Simulation summary

formula & space group & system & method & remark & result \\
\hline
α-cristobalite SiO$_{2}$(101) with 4.9 Q³ silanols/nm² & - & W atom (in a molecule with no bond to the surface; bonded to 4 N) of intact adsorbed W(NtBu)2(NMe2)2, adsorbed at a surface density of 0.61 × 10¹⁴ per cm² & r2SCAN ΔSCF on r2SCAN+rVV10 geometries & its lab check passed, but had no case like this; its calibration, in a metal, may not carry over; less sure for a transition metal in a compound & core-level W 4f7/2 binding energy (from the vacuum level of the adsorbate-free surface, calibrated to one measured line) 38.75 eV \\
an N vacancy near the interface of pseudomorphic Al0.25Ga0.75N on GaN(0001) & - & 6.0 Å into the Al0.25Ga0.75N from interface 1, the Ga face, (0001), of GaN against Al0.25Ga0.75N, total charge +2, reaction: H in the N vacancy → the vacancy + H on a nearby anion & DFT-r2SCAN & one path at one site in one model; only H's modes are counted; not checked against measurements & zero-point correction to the forward barrier (with hydrogen) 0.005 eV; zero-point correction to the forward barrier (with deuterium) 0.004 eV; zero-point correction to the reverse barrier (with hydrogen) -0.161 eV; zero-point correction to the reverse barrier (with deuterium) -0.114 eV; zero-point correction to the reaction energy (with hydrogen) 0.166 eV; zero-point correction to the reaction energy (with deuterium) 0.117 eV \\
diamond (C) & - & (N$_{\mathrm{C}}$–Al$_{\mathrm{C}}$) defect complex, charge +1, spin 1/2, about Cs symmetry, nucleus: Al with 1 N at 1.76 Å and 3 C at 1.76 to 1.80 Å, part of the defect, 1.79 Å from the atom with the most spin & r2SCAN on HSE06 geometries & probably depends on the cell's size & quadrupole coupling eQVzz/h of ²⁷Al -15.1 MHz; net spin on the atom (in its Voronoi cell) 0.040 electrons \\
dissociation of adsorbed CH$_{3}$CH$_{2}$OH into CH$_{3}$CHOH* and H* on Ru(0001) bearing 2.9 trimethylenemethane per nm² & - & 1.02 nm² cell, tmm: trimethylenemethane & optB88-vdW//rev-vdW-DF2 & not checked against measurements & reaction energy (each species adsorbed separately) 0.70 eV \\
gaseous SiF2Br2 & - & name: dibromodifluorosilane & binary-encounter-Bethe (BEB) theory on G0W0 levels//ωB97X-D3(BJ) & not checked against measurements & total electron-impact ionization cross section at 12 eV 0.0845 Å²; total electron-impact ionization cross section at 15 eV 1.42 Å²; total electron-impact ionization cross section at 20 eV 4.03 Å²; total electron-impact ionization cross section at 30 eV 7.96 Å²; total electron-impact ionization cross section at 50 eV 11.2 Å²; total electron-impact ionization cross section at 70 eV 12.0 Å² \\
amorphous In-Zn oxide (In:Zn = 5:1) & - & In atom (bonded to 6 O; 3.65 Å from the defect) at interstitial H (charge -1; as H on metal; nearest metals In at 1.8 Å, In at 1.9 Å, In at 3.0 Å, In at 3.5 Å and Zn at 3.6 Å) & HSE06 on r2SCAN geometries & such values missed their lab check, which had only other elements; a learned potential made the glass; usually not the lowest form at this charge & quadrupole coupling C_Q of ¹¹⁵In -227 MHz \\
a-InGaO (In:Ga = 1:1) & - & In atom (bonded to 5 O; 2.75 Å from the defect) at interstitial H (charge +1; as a hydroxyl; nearest metals Ga at 2.3 Å, Ga at 2.5 Å, In at 2.7 Å, In at 2.8 Å and Ga at 3.3 Å) & LAK on r2SCAN geometries & such values missed their lab check, which had only other elements; a learned potential made the glass; includes a lasting rearrangement of the glass & quadrupole coupling C_Q of ¹¹⁵In 127 MHz \\
alpha-Al2O3 & R-3c & Cl on O's site next to F on O's site, charge -1, spin 1/2, about C1 symmetry, nucleus: O with 4 Al at 1.79 to 2.02 Å, 2.67 Å from the atom with the most spin & r2SCAN on HSE06 geometries & this charge is never the stable one; in a test radical the isotropic part was over 25% off the all-electron value & isotropic ¹⁷O hyperfine coupling a -98.0 MHz; axial ¹⁷O hyperfine coupling b (A∥ = a + 2b) -11.0 MHz \\
protonolysis reaction BBr$_{2}$NH$_{2}$(g) + NH$_{3}$(g) → BBr(NH$_{2}$)$_{2}$(g) + HBr(g) & - & - & transition-state theory with Eckart tunneling on PBE0-D3(BJ)//ωB97X-D3(BJ) & the same calculation in ωB97M-V missed its lab check on rates & log10 of the rate constant in cm³ molecule⁻¹ s⁻¹ (100 °C, high-pressure limit) -14.3; log10 of the rate constant in cm³ molecule⁻¹ s⁻¹ (200 °C, high-pressure limit) -14.0; log10 of the rate constant in cm³ molecule⁻¹ s⁻¹ (300 °C, high-pressure limit) -13.9; log10 of the rate constant in cm³ molecule⁻¹ s⁻¹ (400 °C, high-pressure limit) -13.7 \\
α-AlF$_{3}$(11$\bar{2}$0) & - & ligand transfer F* + SiHCl(CH3)2 → Cl* + SiHF(CH3)2, which hands Cl to a top Al atom (originally bonded to 5 F), in-plane supercell area: 1.39 nm2 & transition-state theory on HSE06-D3(BJ)//r2SCAN+rVV10 & r2SCAN+rVV10 missed its lab check on barriers; a lower path may exist; the products lie above the transition state & log10 of the rate of crossing the barrier in s⁻¹ (from the gas at 1 Torr, per free site, 150 °C) 1.3; log10 of the rate of crossing the barrier in s⁻¹ (from the gas at 1 Torr, per free site, 250 °C) 1.0; log10 of the rate of crossing the barrier in s⁻¹ (from the gas at 1 Torr, per free site, 350 °C) 0.9; log10 of the rate constant of crossing the barrier in s⁻¹ (from the adsorbed state, 150 °C) 2.7; log10 of the rate constant of crossing the barrier in s⁻¹ (from the adsorbed state, 250 °C) 4.6; log10 of the rate constant of crossing the barrier in s⁻¹ (from the adsorbed state, 350 °C) 5.9 \\
the reaction SiH2Cl2* → SiH2Cl* + Cl* on Si-terminated Mo3Si(110) precovered with 5.9 I per nm² & - & 1.35 nm² cell & harmonic transition-state theory on r2SCAN+rVV10//rev-vdW-DF2 & the same calculation in rev-vdW-DF2 missed its lab check on clean surfaces' barriers; an adsorbed state may be short-lived; the saddle has no imaginary mode on a rigid slab; the layer rearranges into a higher form than its reference, and a lower one may exist; DFT didn't follow the whole path & log10 of the forward rate constant in s⁻¹ (200 °C) -10.1; log10 of the forward rate constant in s⁻¹ (300 °C) -6.5; log10 of the forward rate constant in s⁻¹ (400 °C) -3.9 \\
Ge4SeS3 & P-1 & B on Ge's site, an ordered alloy, on the 2i site with 2 S + 1 Se neighbours at a mean 2.47 Å, with the pure elements as reservoirs & DFT-HSE06 & a lower state may be missing; not checked against measurements & formation energy with Fermi level in mid gap 0.95 eV; most stable charge with Fermi level in mid gap 1 e; formation energy with Fermi level at valence band top (charge +1) 0.13 eV; formation energy with Fermi level at valence band top (charge -1) 2.30 eV \\
solid Tb(C5H4SiMe3)3 (C5H4SiMe3 has SMILES C[Si](C)(C)c1cc[cH-]c1) & - & Pbca molecular crystal, 8 f.u. per primitive cell & r2SCAN-D4//rev-vdW-DF2 & the same calculation in rev-vdW-DF2 missed its lab check on differences between like compounds & static sublimation energy (no vibrations) 132.7 kJ/mol; sublimation enthalpy at 298 K (estimated as the static energy minus 2RT) 127.8 kJ/mol; D4 dispersion part of the static sublimation energy 96.7 kJ/mol \\
GaN & - & (Cd$_{\mathrm{Ga}}$–B$_{\mathrm{Ga}}$) defect complex, ground-state structure at each charge state q & DFT-HSE06 & not checked against measurements & relaxation volume (charge -1, Fermi level at the valence band top) -5.1 Å³; relaxation volume (charge -1, Fermi level at the conduction band bottom) -11.2 Å³; slope of the formation energy with tensile biaxial strain in the (001) plane (charge -1, Fermi level at the valence band top) 110 meV/%; slope of the formation energy with tensile strain under uniaxial stress along [100] (charge -1, Fermi level at the valence band top, minimum over orientations) 14 meV/%; slope of the formation energy with tensile strain under uniaxial stress along [100] (charge -1, Fermi level at the valence band top, maximum over orientations) 51 meV/% \\
wurtzite AlN & P63mc & Mn on Al's site, charge 0, spin 2, about C3v symmetry, nucleus: Mn with 4 N at 1.91 to 1.99 Å, part of the defect and with the most spin & r2SCAN on HSE06 geometries & not checked against measurements & quadrupole coupling eQVzz/h of ⁵⁵Mn 114 MHz \\
Pbca ZrO$_{2}$ doped with 6.25% Sc on the cation sublattice, with 1.56% charge-compensating plus 3.12% uncompensated vacancies on the O sublattice & - & fully relaxed Zr$_{30}$Sc$_{2}$O$_{61}$ supercell, one special quasi-random structure & DFT-r2SCAN & not checked against measurements & shortest edge of the pseudocubic cell 5.046 Å; middle edge of the pseudocubic cell 5.089 Å; longest edge of the pseudocubic cell 5.255 Å \\
atomic H adsorbed on Co/Si-terminated CoSi(100) precovered with 4.3 PF3 per nm² & - & 1.17 nm² cell & rev-vdW-DF2 & this method missed its lab check on clean surfaces & formation energy (against H2(g)) -0.23 eV; change in adsorption energy from the clean surface (positive if weaker) 0.00 eV \\
RhCl₃* → RhCl₂* + Cl* on Si-terminated RhSi(011) (MnP type, b < a < c) with 20.2 Rh nm⁻² preadsorbed & - & 1.58 nm² cell & optB88-vdW//rev-vdW-DF2 & the same calculation in rev-vdW-DF2 missed its lab check on clean surfaces' barriers; an adsorbed state may be short-lived; it may split as it lands; the saddle is mainly another motion than the bond's breaking & activation barrier from the adsorbed reactant 0.19 eV \\
gas-phase ligand-exchange reaction TaH(CH$_{3}$O)$_{4}$ + BH$_{3}$ → TaH$_{2}$(CH$_{3}$O)$_{3}$ + BH$_{2}$OCH$_{3}$ & - & - & ωB97X-D3(BJ) & - & Ta-H distance (new bond in the first product) 1.79 Å; Ta-H Mayer bond order (new bond in the first product) 0.98; Hirshfeld charge on the Ta in the first product 0.70 e; B-O distance (new bond in the second product) 1.34 Å; B-O Mayer bond order (new bond in the second product) 1.38; Hirshfeld charge on the B in the second product 0.19 e \\
bare GaAs(110) & - & C atom (bonded to 3 H and Si; one of 3 alike) of intact adsorbed SiMe3(NMe2), coverage 0.74 per nm² & PBEsol ΔSCF on r2SCAN+rVV10 geometries & not checked against measurements & core-level C 1s binding-energy shift (relative to C bonded to 3 H and Si in gaseous SiMe3(NMe2)) -0.16 eV \\
homogeneous gas-phase step Ni(2,4-pentanedionate)2 + NH$_{2}$ ⟶ Ni(CH$_{3}$C(O)CHC(CH$_{2}$)O)(2,4-pentanedionate) + NH$_{3}$ & - & acac: acetylacetonate & r2SCAN-D4//ωB97X-D3(BJ) & the same calculation in ωB97M-V missed its lab check on transition metals' reaction enthalpies; a ground state's spin is unsure & reaction enthalpy at 298 K -60.6 kJ/mol \\
3C-SiC & - & W$_{\mathrm{Si}}$, 3C, charge 0, S = 1, approximate T$_{d}$ symmetry & r2SCAN on HSE06 geometries & - & net spin on all the C atoms 0.29 electrons; net spin on all the Si atoms 0.33 electrons; net spin on all the W atoms 1.37 electrons \\
clean hexagonal La$_{2}$O$_{3}$(0001) & - & N atom (bonded to 2 C and Hf, and to La of the surface; one of 3 alike) of intact adsorbed Hf(NMe2)4, adsorbed at a surface density of 0.83 × 10¹⁴ per cm² & PBEsol ΔSCF on r2SCAN+rVV10 geometries & its lab check passed, but had no case like this; a little less sure, as it converged slowly & core-level N 1s binding energy (from the vacuum level of the adsorbate-free surface, calibrated to one measured line) 402.54 eV \\
Si(100)-(2×1), with one NH2 and one H on each dimer, and every NH2 on the same side of the row & - & recoil ejection of H from the surface, kick along the outward normal to the H atom, which has 1 H-Si bond to the surface and lies 0.89 Å below the highest atom, 1.18 nm² cell at 0 K & r2SCAN+rVV10 on r2SCAN geometries & the same calculation in r2SCAN missed its lab check on differences between elements' cohesive energies & frozen-atom removal energy (to take neutral H far away with every atom frozen) 3.50 eV \\